At the DD-PBE0 on HSE06 geometries level, an oxygen divacancy in quartz (SiO2) (space group P3221) (charge +1, spin 1/2, about C1 symmetry, nucleus: O with 2 Si at 1.61 to 1.62 Å, 3.41 Å from the atom with the most spin) (remark: this charge is never the stable one) shows an isotropic ¹⁷O HFCC of -11.4 MHz, a ¹⁷O anisotropic HFCC A_aniso (A∥ = A_iso + 2A_aniso) of -1.44 MHz, an oxygen-17 quadrupole coupling constant (QCC) of -5.51 MHz and a ∫(ρ↑ − ρ↓) dV over the atom's Voronoi cell of 0.007 electrons. At the PBEsol on HSE06 geometries level, a sulfur atom occupying an oxygen lattice site in monoclinic HfO2 (space group P21/c) (charge +1, spin 1/2, on the O site with 3 Hf at a mean 2.08 Å, about C1 symmetry, nucleus: O with 3 Hf at 2.06 to 2.15 Å, 3.0 Å from the atom with the most spin) (remark: this charge is never the stable one) shows an isotropic ¹⁷O HFCC of -5.11 MHz, a ¹⁷O anisotropic HFCC A_aniso (A∥ = A_iso + 2A_aniso) of -4.38 MHz, an oxygen-17 quadrupole coupling constant (QCC) of 1.59 MHz and a ∫(ρ↑ − ρ↓) dV over the atom's Voronoi cell of 0.031 electrons.